First-principles data

* Cu2Al3 (space group P-3m1), free-standing 0.61 nm thick (11-20) film, 3 atomic layers, 300 K, current along [0001]: DFT-r2SCAN (remark: not checked against measurements) ballistic conductance per width (Fermi level shifted by -0.2 eV) 4.22 G₀/nm, ballistic conductance per width (Fermi level shifted by -0.1 eV) 4.37 G₀/nm, ballistic conductance per width (Fermi level shifted by +0.1 eV) 4.55 G₀/nm, ballistic conductance per width (Fermi level shifted by +0.2 eV) 4.60 G₀/nm
* hexagonal niobium disilicide (NbSi2) (space group P6222, #180), C40 structure, in shear on (0001) along [-12-10], other stresses relaxed: DFT-r2SCAN distance between the Si-Si neighbours that the load stretches most (at 24.5% shear strain) 2.637 Å